Simulation summary

We ran CHGNet 0.3.0 (machine-learned potential) on GeSi2N4 in R3m (+1.2% uniaxial strain along [1-100]) and found that its volume is 9 Å³ per atom.

When BVO4 in I-4, no. 82 is calculated with DFT-PBE (remark: doubtful), the hole mass (harmonic mean over directions) is 2.210 m_e.

When ScAlO3 (scandium aluminum oxide) in Cc, no. 9 is calculated with DFT-PBE, the mean distance from the Sc site to its 5 nearest neighbours is 2.070 Å.

We ran SevenNet-0 (machine-learned potential) on HfCoPtSi2 in I-4m2 and found that its shear modulus (Hill average) is 37.17 GPa, its Young's modulus (Hill average) is 105.5 GPa, its elastic constant C11 is 242.7 GPa, its elastic constant C12 is 198.1 GPa, its elastic constant C13 is 192.9 GPa and its elastic constant C33 is 322.7 GPa.